DFT results

| Crystal | Symmetry | System | Theory | Computed minimum direct band gap [eV] |
|---|---|---|---|---|
| hexagonal RbHgNO₃Cl₂ | P6₃/mmc | same cell size and shape as CsHgNO₃Cl₂ | LAK | 3.498 |